Calculated properties

| Crystal | System | Theory | Remark | Result |
|---|---|---|---|---|
| bare RuO2(110) surface | ordered monolayer of the sulfonic acid C4H10O3S (R-SO3H → RSO3* + H*, R = butyl, H* on a surface anion), molecules packed at 3.4 per nm², 2 to a cell | rev-vdW-DF2 | this kind of calculation missed its lab check; r2SCAN+rVV10's magnetism here may be an artefact; such changes were mostly too negative; without spin, though the layer may be magnetic | work function change upon coating 0.02 eV |
| bare CoSi2(111), ending in a Si-Co-Si trilayer | ordered monolayer of the phosphonic acid C8H19O3P (R-PO(OH)2 → RPO3H* + ½ H2, R = octyl), molecules packed at 4.1 per nm², 2 to a cell | optB88-vdW on rev-vdW-DF2 geometries | this kind of calculation missed its lab check; such changes were mostly too negative; noisy by about 0.05 eV; a packing that reacted further is lower, so the layer may not last; a proton has passed between the heads, so the equation gives their average form; includes a rearrangement of the surface | work function change upon coating -2.79 eV |
| (111) face of bare gold | ordered monolayer of the carboxylic acid C7H5F9O2 (R-COOH → RCOO* + ½ H2, R = 1H,1H,2H,2H-perfluorohexyl), molecules packed at 3.43 per nm², 1 to a cell | r²SCAN+rVV10 on rev-vdW-DF2 geometries | this kind of calculation missed its lab check; such changes were mostly too negative; without the herringbone reconstruction | work function change upon coating 1.14 eV |
| uncoated wurtzite-phase ZnO (10-10) | ordered monolayer of the phosphonic acid C12H24F3O3P (R-PO(OH)2 → RPO3H* + H*, R = 12,12,12-trifluorododecyl, H* on a surface anion), molecules packed at 2.98 per nm², 1 to a cell | BEEF-vdW on rev-vdW-DF2 geometries | this kind of calculation missed its lab check; such changes were mostly too negative | ΔWF upon coating (vacuum-level offset, band bending not included) 0.20 eV |
| (110) face of bare tantalum | ordered monolayer of the thiol C11H25NS (R-SH → RS* + ½ H2, R = 11-aminoundecyl), molecules packed at 5.21 per nm², 2 to a cell | BEEF-vdW on rev-vdW-DF2 geometries | this kind of calculation missed its lab check; such changes were mostly too negative | work function change upon coating -2.04 eV |
| bare hexagonal La2O3(0001) | ordered monolayer of the thiol C12H26S (R-SH → RS* + H*, R = dodecyl, H* on a surface anion), 2.99 molecules per nm², 2 per cell | BEEF-vdW on rev-vdW-DF2 geometries | this kind of calculation missed its lab check; such changes were mostly too negative; includes a rearrangement of the surface | ΔWF upon coating (vacuum-level offset, band bending not included) -0.02 eV |
| Si(111), with one OH on each top Si atom | ordered monolayer of the silanetriol C18H40O3Si (O-H* + R-Si(OH)3 → O-Si(OH)2R* + H2O, R = octadecyl), molecules packed at 3.13 per nm², 2 to a cell | BEEF-vdW on rev-vdW-DF2 geometries | this kind of calculation missed its lab check; such changes were mostly too negative; the silanes aren't cross-linked | ΔWF upon coating (vacuum-level offset, band bending not included) -0.01 eV |
| bare Ru(10-10) | ordered monolayer of the thiol C8H18S (R-SH → RS* + ½ H2, R = octyl), 4.36 molecules per nm², 1 per cell | rev-vdW-DF2 | this kind of calculation missed its lab check; such changes were mostly too negative | work function change upon coating -1.10 eV |
| bare rutile TiO2(110) | ordered monolayer of the alcohol C4H10O (R-OH → RO* + H*, R = butyl, H* on a surface anion), 2.61 molecules per nm², 1 per cell | rev-vdW-DF2 | this kind of calculation missed its lab check; sensitive to the slab's thickness; such changes were mostly too negative | ΔWF upon coating (vacuum-level offset, band bending not included) -1.43 eV |
| (111) face of bare platinum | ordered monolayer of the phosphonic acid C6H7O3P (R-PO(OH)2 → RPO3* + H2, R = phenyl), molecules packed at 5 per nm², 2 to a cell | BEEF-vdW on rev-vdW-DF2 geometries | this kind of calculation missed its lab check; such changes were mostly too negative | work function change upon coating -1.71 eV |
| bare ZrN(100) surface | ordered monolayer of the thiol C8H18S (R-SH → RS* + ½ H2, R = octyl), molecules packed at 3.82 per nm², 2 to a cell | BEEF-vdW on rev-vdW-DF2 geometries | this kind of calculation missed its lab check; such changes were mostly too negative | work function change upon coating 1.01 eV |
| β-Si3N4(0001) with OH at 6.0 × 10¹⁴ cm⁻² and NH at 6.0 × 10¹⁴ cm⁻² | ordered monolayer of the aminosilane C15H36N2Si (O-H* + R-SiMe2(NMe2) → O-SiMe2R* + HNMe2, R = 11-aminoundecyl), molecules packed at 2 per nm², 1 to a cell | BEEF-vdW on rev-vdW-DF2 geometries | this kind of calculation missed its lab check; such changes were mostly too negative | ΔWF upon coating (vacuum-level offset, band bending not included) -0.61 eV |
| (111) face of bare iridium | ordered monolayer of the phosphonic acid C11H26NO3P (R-PO(OH)2 → RPO3H* + ½ H2, R = 11-aminoundecyl), molecules packed at 4.49 per nm², 2 to a cell | optB88-vdW on rev-vdW-DF2 geometries | this kind of calculation missed its lab check; such changes were mostly too negative; noisy by about 0.05 eV | work function change upon coating -2.51 eV |
| hydroxylated α-Al2O3(0001) (15.3 bridging OH/nm²) | ordered monolayer of the aminosilane C16H34F3NSi (O-H* + R-SiMe2(NMe2) → O-SiMe2R* + HNMe2, R = 12,12,12-trifluorododecyl), molecules packed at 2.04 per nm², 2 to a cell | BEEF-vdW on rev-vdW-DF2 geometries | this kind of calculation missed its lab check; such changes were mostly too negative | ΔWF upon coating (vacuum-level offset, band bending not included) 0.69 eV |
| bare W(110) | ordered monolayer of the phosphonic acid C11H23O3P (R-PO(OH)2 → RPO3H* + ½ H2, R = undec-10-enyl), 3.54 molecules per nm², 1 per cell | rev-vdW-DF2 | this kind of calculation missed its lab check; such changes were mostly too negative | work function change upon coating -1.99 eV |
| (111) face of bare rhodium | ordered monolayer of the thiol C11H25NS (R-SH → RS* + ½ H2, R = 11-aminoundecyl), molecules packed at 5.36 per nm², 1 to a cell | BEEF-vdW on rev-vdW-DF2 geometries | this kind of calculation missed its lab check; such changes were mostly too negative | work function change upon coating -2.01 eV |
| bare AlN(10-10) surface | ordered monolayer of the phosphonic acid C18H39O3P (R-PO(OH)2 → RPO3H* + H*, R = octadecyl, H* on a surface anion), molecules packed at 3.24 per nm², 1 to a cell | BEEF-vdW on rev-vdW-DF2 geometries | this kind of calculation missed its lab check; such changes were mostly too negative; protons moved, so the layer isn't quite the equation's product | ΔWF upon coating (vacuum-level offset, band bending not included) 0.88 eV |
| bare Al(111) | ordered monolayer of the carboxylic acid C7H6O2 (R-COOH → RCOO* + ½ H2, R = phenyl), 4.15 molecules per nm², 2 per cell | optB88-vdW on rev-vdW-DF2 geometries | this kind of calculation missed its lab check; such changes were mostly too negative; noisy by about 0.05 eV; a thicker slab binds a little more weakly | work function change upon coating -1.49 eV |
| H-terminated diamond(111), with one H on each top C atom | ordered monolayer of the alkyne C6H10 (C-H* + R-C≡CH → C-CH=CHR*, R = butyl), molecules packed at 4.56 per nm², 1 to a cell | rev-vdW-DF2 | this kind of calculation missed its lab check; such changes were mostly too negative | ΔWF upon coating (vacuum-level offset, band bending not included) -0.50 eV |
| bare tetragonal SrTiO3(001), SrO-ended | ordered monolayer of the sulfonic acid C6H6O3S (R-SO3H → RSO3* + H*, R = phenyl, H* on a surface anion), 2.2 molecules per nm², 2 per cell | r²SCAN+rVV10 on rev-vdW-DF2 geometries | this kind of calculation missed its lab check; such changes were mostly too negative | ΔWF upon coating (vacuum-level offset, band bending not included) 1.65 eV |
| bare rutile SnO2(110) | ordered monolayer of the sulfonic acid C4H10O3S (R-SO3H → RSO3* + H*, R = butyl, H* on a surface anion), 2.33 molecules per nm², 1 per cell | rev-vdW-DF2 | this kind of calculation missed its lab check; sensitive to the slab's thickness; such changes were mostly too negative | ΔWF upon coating (vacuum-level offset, band bending not included) -1.96 eV |
| (0001) face of bare rhenium | ordered monolayer of the carboxylic acid C19H38O2 (R-COOH → RCOO* + ½ H2, R = octadecyl), molecules packed at 5.08 per nm², 1 to a cell | optB88-vdW on rev-vdW-DF2 geometries | this kind of calculation missed its lab check; such changes were mostly too negative; noisy by about 0.05 eV | work function change upon coating -1.79 eV |
| bare Ni(111) | ordered monolayer of the phosphonic acid C11H26NO3P (R-PO(OH)2 → RPO3H* + ½ H2, R = 11-aminoundecyl), 3.85 molecules per nm², 1 per cell | rev-vdW-DF2 | this kind of calculation missed its lab check; such changes were mostly too negative | work function change upon coating -1.76 eV |
| bare Co(0001) | ordered monolayer of the thiol C11H25NS (R-SH → RS* + ½ H2, R = 11-aminoundecyl), 5.44 molecules per nm², 2 per cell | r²SCAN+rVV10 on rev-vdW-DF2 geometries | this kind of calculation missed its lab check; such changes were mostly too negative | work function change upon coating -1.65 eV |
| bare RuAl(110) | ordered monolayer of the thiol C11H24OS (R-SH → RS* + ½ H2, R = 11-hydroxyundecyl), 3.99 molecules per nm², 1 per cell | rev-vdW-DF2 | this kind of calculation missed its lab check; r2SCAN+rVV10's magnetism here may be an artefact; such changes were mostly too negative | work function change upon coating -1.18 eV |
| (110) face of bare niobium | ordered monolayer of the thiol C18H38S (R-SH → RS* + ½ H2, R = octadecyl), molecules packed at 5.21 per nm², 2 to a cell | BEEF-vdW on rev-vdW-DF2 geometries | this kind of calculation missed its lab check; such changes were mostly too negative | work function change upon coating -2.14 eV |
| clean β-Mo2N(001) slab | ordered monolayer of the carboxylic acid C13H26O2 (R-COOH → RCOO* + ½ H2, R = dodecyl), molecules packed at 3.69 per nm², 2 to a cell | rev-vdW-DF2 | this kind of calculation missed its lab check; r2SCAN+rVV10's magnetism here may be an artefact; such changes were mostly too negative | work function change upon coating -0.96 eV |
| (111) face of bare silver | ordered monolayer of the thiol C6HF5S (R-SH → RS* + ½ H2, R = pentafluorophenyl), molecules packed at 2.78 per nm², 1 to a cell | optB88-vdW on rev-vdW-DF2 geometries | this kind of calculation missed its lab check; without the metal adatoms that real thiolates bind; such changes were mostly too negative; noisy by about 0.05 eV | work function change upon coating 0.81 eV |
| 4H-SiC(0001):OH, with a 1:1 ratio of OH to top-layer Si atoms | ordered monolayer of the aminosilane C8H21NSi (O-H* + R-SiMe2(NMe2) → O-SiMe2R* + HNMe2, R = butyl), molecules packed at 3.05 per nm², 1 to a cell | BEEF-vdW on rev-vdW-DF2 geometries | this kind of calculation missed its lab check; on the hexagonally stacked one of this polytype's two terraces; such changes were mostly too negative; the uncoated slab has two close forms, which differ in work function; the reference surface relaxed to a lower form | ΔWF upon coating (vacuum-level offset, band bending not included) -0.23 eV |
| (100) face of bare copper | ordered monolayer of the carboxylic acid C13H10O2 (R-COOH → RCOO* + ½ H2, R = biphenyl-4-yl), molecules packed at 5.26 per nm², 2 to a cell | optB88-vdW on rev-vdW-DF2 geometries | this kind of calculation missed its lab check; such changes were mostly too negative; noisy by about 0.05 eV | work function change upon coating -1.29 eV |
| Ta-terminated (0001) face of θ-TaN | ordered monolayer of the carboxylic acid C19H38O2 (R-COOH → RCOO* + ½ H2, R = octadecyl), molecules packed at 4.48 per nm², 1 to a cell | r²SCAN+rVV10 on rev-vdW-DF2 geometries | this kind of calculation missed its lab check; such changes were mostly too negative; a carboxylate has bent over, and binds through its carbon too | work function change upon coating -2.54 eV |
| bare β-Ga2O3(010) | ordered monolayer of the thiol C8H18S (R-SH → RS* + H*, R = octyl, H* on a surface anion), 1.46 molecules per nm², 1 per cell | BEEF-vdW on rev-vdW-DF2 geometries | this kind of calculation missed its lab check; such changes were mostly too negative | ΔWF upon coating (vacuum-level offset, band bending not included) -1.29 eV |